B2GP-PLYP-D3(BJ)//ωB97X-D3(BJ) predicts that e + Sb(SH) → Sb+ + SH- + e (ion-pair production, gas phase) (remark: not checked against measurements; an atom's spin-orbit lowering may be too small) has a thermochemical onset at 0 K of 8.77 eV.
LDA gives HfO2, polar orthorhombic phase (Pca21) (film orientation (001), biaxial strain ε = -3%) (remark: not checked against measurements) a mean static dielectric constant at fixed strain of 19.4, an out-of-plane static dielectric constant at fixed strain of 20.1, an ε∞ (mean) of 5.19, a static k value along the long a-axis at fixed strain of 17.3, a strain-clamped static dielectric constant εbb of 20.8 and a clamped static relative permittivity along the polar axis c of 20.1.
PBE0-D3(BJ)//ωB97X-D3(BJ) predicts that the gas-phase dissociation ZrCl2(NMe2) → ZrCl(NMe2) + Cl (remark: not checked against measurements; a ground state's spin is unsure) has a bond cleavage energy at 0 K of 5.37 eV.
rev-vdW-DF2 predicts that adsorbed H2O on clean IrO2(110) (intact molecule, surface coverage 0.83 nm^-2) (remark: the same calculation in r2SCAN+rVV10 missed its lab check; the thin slab distorts) has an adsorption energy (negative if bound) of -1.72 eV.
r²SCAN+rVV10//rev-vdW-DF2 predicts that the reaction IrO(acac)* → IrO* + acac* on Ir(111) (acac: acetylacetonate) (remark: the same calculation in rev-vdW-DF2 missed its lab check; DFT didn't follow the whole path; the saddle is mainly another motion than the bond's breaking) has an Ea from the adsorbed reactant of 0.53 eV.
RPBE on rescaled r²SCAN geometries gives a freestanding [2-1-10]-oriented nanowire, 1.21 nm in diameter, of molybdenum phosphide (MoP) (#187) (modeled as a periodic Mo13P13 cell of 26 atoms) (remark: functionals differ widely on its moments) a largest local magnetic moment on any atom of 0.56 μB, a lowest signed atom-resolved magnetic moment (positive along the largest moment) of -0.44 μB and a sum of local magnetic moments per 26-atom cell of 1.28 μB.
rev-vdW-DF2 predicts that WCl5 on clean Rh(111) (coverage 1.01 per nm², reacted: split into WCl4 (on Rh) and Cl (on Rh), 1 W-Cl bond opened) (remark: the same calculation in r2SCAN+rVV10 missed its lab check; the clean slab may have lower forms; other products may be lower) has a reaction energy for chemisorption from the gas, with reaction at the surface (negative = exothermic) of -4.45 eV.
r²SCAN+rVV10 gives the reaction Al(CH3)3(g) → Al(CH3)2* + CH3* (dissociative adsorption; Al(CH3)2 goes to the As atom and CH3 to the Ga atom) at a threefold atom at the trench's edge and the dimer atom that it bears (bare Ga and bare As) on clean GaAs(001)-β2(2×4) (surface supercell of 2.55 nm²) a zero-point vibrational energy (ZPVE) correction to the adsorption energy of the reactant before it reacts of 0.07 eV and a zero-point energy correction to the reaction energy from the separated reactants to the product of 0.06 eV.
r²SCAN gives F on O's site next to a vacancy of Si in Si2N2O (Cmc21) (in its lowest form at each charge) (remark: not checked against measurements) a V_rel (q = -2, EF = VBM) of 8.9 Å³ and a charge-state -2 relaxation volume, Fermi level pinned to the conduction band edge of -12.4 Å³.
r²SCAN+rVV10 predicts that rock salt Al0.75Sc0.25N with Ca on 2.08% of the cation sites and Zr on 2.08% of the cation sites (stress-free, one quasi-random Al34Sc12ZrCaN48 cell) (remark: this method missed its lab check) has an energy relative to the wurtzite phase of 166.4 meV per formula unit.
PBE0-D3(BJ)/SMD//B3LYP-D4 gives Ge–Si bond cleavage in GeH2(SiH3)-SiH3 (a cluster model of SiGe) by HF together with H3O⁺ in aqueous solution (1 M pre-complexed etchant, +3 explicit H2O, direct reaction, no adduct formed) (remark: this method missed its lab check) a Gibbs free energy of association of the separated reactants into the reactant complex at 25 °C of 29.6 kJ/mol, a Gibbs free energy of the first transition state (Ge–F formation, Ge–Si cleavage and H transfer) relative to the separated reactants at 25 °C of 240.8 kJ/mol, a Gibbs free energy of the intermediate (bond cleaved, new group on the central atom) relative to the separated reactants at 25 °C of 241.1 kJ/mol, a G(TS2) − G(separated reactants) for H transfer at 25 °C of 242.6 kJ/mol and a G(product complex) − G(separated reactants) at 25 °C of 33.6 kJ/mol.
r²SCAN+SOC gives Al5Mo (#167) (remark: not checked against measurements) a ballistic-limit conductance per cross-sectional area, current crossing the (0001) plane of 0.377 ×10¹⁵ S/m², a ballistic-limit conductance per cross-sectional area, current crossing the (10-10) plane of 0.345 ×10¹⁵ S/m², a ballistic-limit conductance per cross-sectional area, current crossing the (11-20) plane of 0.341 ×10¹⁵ S/m², a ballistic-limit conductance per cross-sectional area, current crossing the (10-11) plane of 0.347 ×10¹⁵ S/m² and a mean ballistic G/A, averaged over all planes of 0.350 ×10¹⁵ S/m².